First-principles data

| Crystal | Space group | Theory | Total magnetic moment per atom [Bohr magnetons per atom] |
|---|---|---|---|
| WB6 | Pmm2 | r2SCAN | 0.00 |
| copper pyrophosphate | P-1 | r2SCAN+rVV10 | 0.00 |